First-principles data

Within DD-r2SCAN, Si on C's site next to interstitial H in 4H-SiC (space group P63mc) (on the quasi-cubic site of C, net spin 1 μB at charge 0 and 0 μB at charge -1, in a metastable form at charge 0) (remark: one charge is never the lowest (negative U); such values missed their lab check) is found to have a reorganization energy in charge state 0, from the optimized geometry of charge state -1 of 0.32 eV, a mean number of phonons emitted (Huang–Rhys factor) on relaxing in charge state 0 from the charge -1 geometry of 4.9, an effective vibrational quantum ħΩ at charge 0 along the generalized coordinate Q between charge states 0 and -1 of 55 meV, a reorganization energy in charge state -1, from the optimized geometry of charge state 0 of 0.36 eV, a mean number of phonons emitted (Huang–Rhys factor) on relaxing in charge state -1 from the charge 0 geometry of 5.2 and an effective vibrational quantum ħΩ at charge -1 along the generalized coordinate Q between charge states 0 and -1 of 60 meV.

Within r2SCAN with HSE06 band edges, K on B's site in cubic BAs (space group F-43m) (remark: not converged with the cell's size; unreliable, as a larger cell changes the relaxation energy greatly) is found to have a reorganisation energy λ for hole capture by a centre of charge -1 of 0.20 eV and a mean energy of the phonons coupled to hole capture by a centre of charge -1 of 40 meV.

Substitutional Ir on the Al site in w-aluminum nitride (total spin moment of 0 μB in the +2 charge state and 1 μB in the +1 charge state) was studied in HISS (remark: such values missed their lab check), where its reorganization energy in charge state +2, from the optimized geometry of charge state +1 equals 0.82 eV, its mean number of phonons emitted (Huang–Rhys factor) on relaxing in charge state +2 from the charge +1 geometry equals 13, its effective vibrational quantum ħΩ at charge +2 along the generalized coordinate Q between charge states +2 and +1 equals 53 meV, its reorganization energy in charge state +1, from the optimized geometry of charge state +2 equals 0.85 eV, its mean number of phonons emitted (Huang–Rhys factor) on relaxing in charge state +1 from the charge +2 geometry equals 14 and its effective vibrational quantum ħΩ at charge +1 along the generalized coordinate Q between charge states +2 and +1 equals 54 meV.

Within DD-r2SCAN, the Ga-vacancy pair (Ga_As–V_As) in ZB gallium(III) arsenide (total magnetization (μB): 1 for q = -2, 0 for q = -3, metastable minimum for q = -2) (remark: one charge is never the lowest (negative U); the same atoms are lower as another defect; such values missed their lab check) is found to have a reorganization energy in charge state -2, from the optimized geometry of charge state -3 of 0.15 eV, a mean number of phonons emitted (Huang–Rhys factor) on relaxing in charge state -2 from the charge -3 geometry of 11, an effective vibrational quantum ħΩ at charge -2 along the generalized coordinate Q between charge states -2 and -3 of 13 meV, a reorganization energy in charge state -3, from the optimized geometry of charge state -2 of 0.20 eV, a mean number of phonons emitted (Huang–Rhys factor) on relaxing in charge state -3 from the charge -2 geometry of 13 and an effective vibrational quantum ħΩ at charge -3 along the generalized coordinate Q between charge states -2 and -3 of 15 meV.

The Al-Si pair (Al_Si–Si_i) in c-silicon (total spin moment of 1 μB in the +2 charge state and 0 μB in the +1 charge state) was studied in HSE06 (remark: it has rearranged away from the named sites; such values missed their lab check), where its reorganization energy in charge state +2, from the optimized geometry of charge state +1 equals 0.01 eV, its mean number of phonons emitted (Huang–Rhys factor) on relaxing in charge state +2 from the charge +1 geometry equals 0.32, its effective vibrational quantum ħΩ at charge +2 along the generalized coordinate Q between charge states +2 and +1 equals 34 meV, its reorganization energy in charge state +1, from the optimized geometry of charge state +2 equals 0.01 eV, its mean number of phonons emitted (Huang–Rhys factor) on relaxing in charge state +1 from the charge +2 geometry equals 0.31 and its effective vibrational quantum ħΩ at charge +1 along the generalized coordinate Q between charge states +2 and +1 equals 33 meV.

Within r2SCAN, Hf on Si's site next to Mg on Si's site in beta-Si3N4 (space group P63/m) (net spin 0 μB at charge 0 and 1 μB at charge -1) (remark: such values missed their lab check) is found to have a reorganization energy in charge state -1, from the optimized geometry of charge state 0 of 3.48 eV.

Substitutional Ba on the Al site in B3 aluminum antimonide was studied in DD-RSH-CAM (remark: unreliable, as a larger cell changes the relaxation energy greatly; this method missed its lab check on levels), where its dFC (electron capture, initial charge state 0) equals 0.30 eV and its mean phonon energy ħω for electron capture at q = 0 equals 17 meV.

The vacancy-H pair (V_Si–H_i) in quartz (silicon dioxide) (space group No. 154) (total magnetization (μB): 1 for q = -2, 0 for q = -3, metastable minimum for q = -3) was studied in DD-r2SCAN (remark: one charge is never the lowest (negative U); an unsure charge correction; such values missed their lab check), where its reorganization energy in charge state -2, from the optimized geometry of charge state -3 equals 1.94 eV and its reorganization energy in charge state -3, from the optimized geometry of charge state -2 equals 2.73 eV.

The Ge-vacancy pair (Ge_Al–V_O) in α-aluminum oxide (total spin moment of 1 μB in the +2 charge state and 0 μB in the +1 charge state) was studied in DD-r2SCAN (remark: one charge is never the lowest (negative U); such values missed their lab check), where its reorganization energy in charge state +2, from the optimized geometry of charge state +1 equals 2.06 eV, its mean number of phonons emitted (Huang–Rhys factor) on relaxing in charge state +2 from the charge +1 geometry equals 49, its effective vibrational quantum ħΩ at charge +2 along the generalized coordinate Q between charge states +2 and +1 equals 37 meV, its reorganization energy in charge state +1, from the optimized geometry of charge state +2 equals 1.90 eV, its mean number of phonons emitted (Huang–Rhys factor) on relaxing in charge state +1 from the charge +2 geometry equals 55 and its effective vibrational quantum ħΩ at charge +1 along the generalized coordinate Q between charge states +2 and +1 equals 29 meV.

Within HISS, substitutional Te on the O site in bixbyite indium(III) oxide (space group No. 206) (total spin moment of 0 μB in the +2 charge state and 1 μB in the +1 charge state) (remark: one charge is never the lowest (negative U); from an extrapolated curve; such values missed their lab check) is found to have a reorganization energy in charge state +1, from the optimized geometry of charge state +2 of 1.18 eV and a mean number of phonons emitted (Huang–Rhys factor) on relaxing in charge state +1 from the charge +2 geometry of 42.

Within HISS, the C-Sn pair (C_O–Sn_Hf) in monoclinic hafnia (O site type: 3 × Hf at mean 2.08 Å, spin polarization 0 μB at q = +2 and 1 μB at q = +1, metastable minimum used for q = +2) (remark: a lower electronic state was found; one charge is never the lowest (negative U); such values missed their lab check) is found to have a reorganization energy in charge state +2, from the optimized geometry of charge state +1 of 1.39 eV, a mean number of phonons emitted (Huang–Rhys factor) on relaxing in charge state +2 from the charge +1 geometry of 36, an effective vibrational quantum ħΩ at charge +2 along the generalized coordinate Q between charge states +2 and +1 of 34 meV, a reorganization energy in charge state +1, from the optimized geometry of charge state +2 of 1.42 eV, a mean number of phonons emitted (Huang–Rhys factor) on relaxing in charge state +1 from the charge +2 geometry of 37 and an effective vibrational quantum ħΩ at charge +1 along the generalized coordinate Q between charge states +2 and +1 of 34 meV.

Substitutional Ir on the Zr site in baddeleyite (zirconium dioxide) (total spin moment of 0 μB in the -1 charge state and 1 μB in the -2 charge state) was studied in r2SCAN (remark: a lower electronic state was found; one charge is never the lowest (negative U); such values missed their lab check), where its reorganization energy in charge state -1, from the optimized geometry of charge state -2 equals 2.97 eV.

Within HISS, substitutional Cu on the Al site in rhombohedral LAO (total spin moment of 1 μB in the +1 charge state and 2 μB in the 0 charge state) (remark: from an extrapolated curve; such values missed their lab check) is found to have a reorganization energy in charge state +1, from the optimized geometry of charge state 0 of 0.83 eV and a mean number of phonons emitted (Huang–Rhys factor) on relaxing in charge state +1 from the charge 0 geometry of 16.

Within r2SCAN, substitutional Bi on the Si site in sinoite (disilicon dinitride oxide) (total magnetization (μB): 1 for q = -2, 0 for q = -3, metastable minimum for q = -2) (remark: it has rearranged away from the named sites; one charge is never the lowest (negative U); the same atoms are lower as another defect; such values missed their lab check) is found to have a reorganization energy in charge state -2, from the optimized geometry of charge state -3 of 1.04 eV and a reorganization energy in charge state -3, from the optimized geometry of charge state -2 of 1.86 eV.

The C-vacancy pair (C_O–V_O) in β-gallium(III) oxide (first O site 3-coordinate by Ga, mean 1.91 Å, second O site 4-coordinate by Ga, mean 2.01 Å, spin-only moments 0 μB (charge 0) and 1 μB (charge -1)) was studied in r2SCAN (remark: one charge is never the lowest (negative U); such values missed their lab check), where its reorganization energy in charge state 0, from the optimized geometry of charge state -1 equals 1.53 eV.

Within HSE06, N on O's site next to Zn on Ga's site in InGaZnO4 (space group P2/m) (with its cations ordered, on the O site with 2 Ga + 2 Zn neighbours at a mean 1.99 Å, net spin 2 μB at charge +2 and 1 μB at charge +1, in a metastable form at charge +2) (remark: one charge is never the lowest (negative U); such values missed their lab check) is found to have a reorganization energy in charge state +2, from the optimized geometry of charge state +1 of 1.23 eV, a mean number of phonons emitted (Huang–Rhys factor) on relaxing in charge state +2 from the charge +1 geometry of 47, an effective vibrational quantum ħΩ at charge +2 along the generalized coordinate Q between charge states +2 and +1 of 22 meV, a reorganization energy in charge state +1, from the optimized geometry of charge state +2 of 1.44 eV, a mean number of phonons emitted (Huang–Rhys factor) on relaxing in charge state +1 from the charge +2 geometry of 54 and an effective vibrational quantum ħΩ at charge +1 along the generalized coordinate Q between charge states +2 and +1 of 24 meV.